First-principles data

| compound | symmetry | system | method | atomic volume [Å³ per atom] |
|---|---|---|---|---|
| orthorhombic ordered InP0.25As0.5Sb0.25 | Pmm2 | - | r2SCAN | 29.3 |
| orthorhombic IOY | Pmmn | - | rVV10 | 27.1 |
| rhombohedral CdO2Te3Zn4 | R3m | - | HSE06 | 22.6 |
| rhombohedral SiZn | R-3m | - | BEEF-vdW | 15.4 |
| ZnTlAs3O6 | R3 | - | HSE03 | 18.5 |
| monoclinic AgHg2InS3Se | Cm | - | r2SCAN+SOC | 26.0 |
| orthorhombic AlI3Na2 | Immm | - | r2SCAN+SOC | 35.0 |
| InAl3P2Sb2 | R3m | +1% biaxial strain in the (0001) plane | PBEsol | 26.3 |
| cubic CuHfInNi | F-43m | - | PET-OMat-S (machine-learned potential) | 15.8 |
| D022 NbAl3 | I4/mmm | - | r2SCAN | 15.8 |
| orthorhombic IrNiPtV | Pmmm | - | r2SCAN+rVV10 | 13.1 |
| rhombohedral Bi2CdK4 | R-3m | - | PET-OMAD-S (machine-learned potential) | 45.7 |
| monoclinic O2RbSb | C2/c | - | PBEsol | 20.7 |
| rhombohedral AgIn4LaS8 | R3m | - | HSE06 | 24.4 |
| monoclinic AlGaInSb3 | Cc | - | MACE-MPA-0 (machine-learned potential) | 31.7 |
| rhombohedral ordered Mg0.25Hg0.5Zn0.25Se | R3m | +0.8% uniaxial strain along [0001] | r2SCAN | 27.0 |